DFT results

When a neutral H interstitial in Zr2PdZn2 (space group P4/mbm) (30-atom cell) is calculated with DFT (PBEsol), the density of states N(E) averaged over approximately E_F ± 0.4 eV is 0.754 states/eV per atom.